First-principles data

Formula  Symmetry  System  Functional  Remark  Result
Nb2AsP  Imm2  -1% biaxial strain in the (001) plane  RPBE  -  mean atomic volume 17.1 Å³ per atom
WSTe  R3m  +0.75% shear strain between [0001] and [1-100]  PBE+D3(BJ)  -  E_strain 0.108 meV per atom; τ_shear 0.233 GPa
monoclinic ordered Hf0.25Ti0.75O2  Cm  -  PBEsol  -  calculated Eg 2.89 eV
hexagonal CSTl2V  P-6m2  -  PBE  doubtful: it includes the strain energy of another functional's geometry  heat of formation 0.30 eV/atom
tetragonal BiTl  P4/mmm  -  PBE  -  mean atomic volume 32.4 Å³ per atom
trigonal ordered W0.25Mo0.75Se1.25Te0.75  P3m1  -  rev-vdW-DF2  -  mean atomic volume 22.2 Å³ per atom
AlB2-type Si2Y  -  under biaxial strain of +2% in the (0001) plane  PBEsol+SOC  -  DOS within ~0.2 eV of EF 0.593 states/eV per atom
monoclinic HfLu4O4Se4  C2/m  -  PBE  -  hole effective mass mh* harmonically averaged over directions 0.444 mₑ